Computed values

With PET-MAD-S 1.6 (machine-learned potential), we obtain for WGeSi (I4mm) (biaxial ε_∥ = +2.25%, (100) plane) a volume of 14.7 Å³ per atom.

With MACE-MPA-0 (machine-learned potential), we obtain for NbYLa₂O₇ (Ama2) a volume of 14.6 Å³ per atom.